First-principles data

DFT-r2SCAN predicts that Pd2P2O7 [C2/c] has a compression modulus of 62 GPa.

DFT-r2SCAN gives Te4 Zr5 [I4/m] a compression modulus of 72 GPa.

DFT-r2SCAN gives Gd3GaO6 [Cmc21] a compression modulus of 145 GPa.

In experiments on Cd1 Se1 (Fm-3m), the bulk modulus is 74 GPa (6-coordinate, high-pressure phase). DFT-r2SCAN gives Cd1 Se1 [Fm-3m] a compression modulus of 70 GPa.